1. CdZnS2 [P3m1]: revPBE calculated band gap Eg 1.5 eV
2. fcc Pd, Au_Pd center, 1 out of 27: PET-OMat-S (machine-learned potential) ΔE_sub -0.1 eV
3. Ba2N [R-3m], (11-20) surface, 10.1 Å film: PET-OMAD-S (machine-learned potential) surface energy γ 0.2 J m-2
4. rhombohedral CoFe (11-20) surface [No. 166], t_film = 6.3 Å: EAM (force field) surface energy γ 2.0 J m-2